First-principles data

Formula  Method  Remark  Log10 of the high-pressure rate constant in s⁻¹ (200 °C)  Log10 of the high-pressure rate constant in s⁻¹ (300 °C)  Log10 of the high-pressure rate constant in s⁻¹ (400 °C)
gas-phase reaction CdEt2 → CdHEt + C2H4  transition-state theory on ωB97M-V//PBE0-D3(BJ)  not checked against measurements  -10.3  -6.2  -3.3